Calculated properties

We ran rev-vdW-DF2 on adsorbed AlHI on Mo(110) (remark: an adsorbate has partly split; some starts fell apart, so it may be short-lived) and found that its smallest bond length between Al of the adsorbate and Mo of the surface is 2.61 angstrom, its smallest bond length between H of the adsorbate and Mo of the surface is 1.87 angstrom, its smallest bond length between I of the adsorbate and Mo of the surface is 2.88 angstrom, its length of the Al–H bond in the adsorbed state is 1.81 angstrom and its length of the Al–I bond in the adsorbed state is 3.09 angstrom.